Q: What does LDA (VWN) give for Ca8SnGeP2 (space group I4/mmm) (remark: doubtful: it includes the strain energy of another functional's geometry)?
A: The energy of mixing from Ca4GeP and Ca4SnP in the P4/mmm structure is 3.129 meV/atom.